| formula | space group | functional | remark | formation energy [eV/atom] |
|---|---|---|---|---|
| Sc4ZrO4 | I4/m | WC | doubtful: it includes the strain energy of another functional's geometry | -2.69 |
| Sr2AlO4 | I4/mmm | DFT-LDA | - | -3.10 |
| Mg2CdZnSe4 | Cm | MACE-MPA-0 (machine-learned potential) | - | -0.96 |
| WNbFe | Imma | LAK | doubtful: it includes the strain energy of another functional's geometry | 0.47 |